First-principles data

1. Ca$_{2}$Rh$_{2}$Zn [C2/c, monoclinic]: MACE-MPA-0 (machine-learned potential) (remark: without LO-TO splitting) top zone-centre optical mode 206 cm⁻¹
2. Co4NiCu3 [R-3m], neutral Co vacancy (next to 6 Co and 6 Cu), 32-atom cell: PBEsol D(E) averaged from about 0.4 eV below to about 0.4 eV above E$_{F}$ 1.104 states/eV per atom, spin polarization near the Fermi level -65.62 %, net spin magnetic moment per cell 25.59 Bohr magnetons, maximum local spin moment 1.669 Bohr magnetons
3. Na$_{2}$CaSnBr$_{6}$ [R3, rhombohedral], substitutional mercury on the sodium site ($\mathrm{Hg_{Na}}$) (site 2 of 2), 1/6 substitution: PBEsol net spin magnetic moment per cell 1 Bohr magnetons
4. VCo$_{8}$ [I4/mmm, tetragonal], (110) facet, 15.7 Å slab: PBEsol (remark: doubtful) mean nearest-neighbour distance 2.412 angstrom, film thickness (nucleus to nucleus) 13.85 angstrom, shortest interatomic contact 2.380 angstrom
5. Co$_{4}$Cu [P-6m2, hexagonal]: EAM (force field) Hill shear modulus 64.58 GPa, E$_{VRH}$ 171.8 GPa, c$_{11}$ 254.1 GPa, c$_{12}$ 143.5 GPa, c$_{13}$ 101.5 GPa, c$_{33}$ 318.2 GPa
6. Be$_{3}$ZnCd$_{2}$Se$_{3}$Te$_{3}$ [P31m, trigonal], (10-10) facet, 12.2 Å slab: revTPSS calculated E$_{g}$^dir 1.958 eV
7. B20 NiSi [P2$_{1}$3, cubic], substitutional tin on the silicon site ($\mathrm{Sn_{Si}}$), 12.5% Sn doping: vdW-DF3-opt2 D(E) averaged from about 0.4 eV below to about 0.4 eV above E$_{F}$ 0.377 states/eV per atom
8. Ba$_{2}$Sr$_{2}$Se$_{3}$Te [Pmmm, orthorhombic]: r²SCAN polycrystalline shear wave velocity 2.247 km/s, elastic-constant Debye temperature T$_{D}$ 225.0 K
9. ordered Cd$_{0.5}$Hg$_{0.5}$Se [Cm, monoclinic], (010) facet, 6.5 Å slab: HISS (remark: doubtful: it includes the strain energy of another functional's geometry) E$_{surf}$ 0.31 J/m2
10. CdHg$_{3}$ZnTe$_{5}$ [R3m, rhombohedral], (11-20) facet, 9.1 Å slab: PBEsol E$_{surf}$ 0.19 J/m2
11. Hf$_{4}$Ta$_{2}$Al$_{3}$C$_{3}$ [C2/c, monoclinic], neutral missing hafnium atom ($\mathrm{v_{Hf}}$) (site 1 of 2), supercell size: 24 atoms: r²SCAN mean outward relaxation of the nearest neighbours around the defect 0.061 angstrom, largest displacement magnitude among host-lattice atoms 0.605 angstrom
12. FePtCu$_{2}$ [P4mm, tetragonal], (110) facet, 3.8 Å slab: LDA work function Φ 5.19 eV
13. AgCdAlTe3 [Cm], Sn substituting for Al, 1 in 6: PBEsol calculated largest E$_{g}$ near the Fermi energy 0.207 eV, calculated highest occupied to lowest unoccupied eigenvalue gap 0.000 eV
14. pseudolyonsite (Cu$_{3}$V$_{2}$O$_{8}$), substitutional ruthenium on the vanadium site ($\mathrm{Ru_{V}}$), 1/4 substitution: r²SCAN (remark: not the ground state; doubtful) lattice parameter a 6.296 angstrom, unit cell dimension b 7.960 angstrom, c-axis lattice parameter 6.410 angstrom, avg. dopant–NN distance (4 neighbors) 1.792 angstrom, ΔV$_{atom}$/V$_{atom}$ 0.900 %
15. GeSiC [I41md]: PBEsol average volume per atom 13.9 Å³ per atom
16. Sn3GeSe4 [P2/c], (010) surface, 16.6 Å film: PBEsol VBM depth below vacuum 4.42 eV
17. MnCo4Ge6 [I-42m], (001) surface, 4.3 Å film: PBEsol+DMFT maximum long-time d-shell magnetic moment in the paramagnetic phase 3.963 Bohr magnetons, largest instantaneous d-electron local moment 4.030 Bohr magnetons
18. Zr4BTe4 [C2/m], (010) surface, 5.6 Å film: N12 work function Φ 3.73 eV
19. BaSi$_{2}$ [P6/mmm, hexagonal], (10-11) facet, 17.3 Å slab: MACE-MPA-0 (machine-learned potential) E$_{surf}$ 0.37 J/m2
20. MgY2Al [P4/mmm], Ga substituting for Al, 1 in 8: r²SCAN lattice parameter a 5.196 angstrom, c-axis lattice parameter 3.719 angstrom, avg. dopant–NN distance (8 neighbors) 3.170 angstrom, ΔV$_{atom}$/V$_{atom}$ -0.280 %
21. MoNiB$_{2}$ [P2$_{1}$/m, monoclinic]: r²SCAN shortest interatomic contact 1.731 angstrom
22. SrAg$_{2}$GeS$_{4}$ [I222, orthorhombic], (001) facet, 7.6 Å slab: r²SCAN E$_{vac}$ − E$_{CBM}$ 3.55 eV
23. Ca$_{4}$Ag$_{3}$Ge [R-3m, rhombohedral], substitutional silicon on the germanium site ($\mathrm{Si_{Ge}}$), 1/4 substitution: r²SCAN D(E) averaged from about 0.4 eV below to about 0.4 eV above E$_{F}$ 0.416 states/eV per atom
24. Cr$_{3}$Rh$_{4}$ [I4/mmm, tetragonal], (100) facet, 3.9 Å slab: HSE06 D(E) averaged from about 0.2 eV below to about 0.2 eV above E$_{F}$ 0.824 states/eV per atom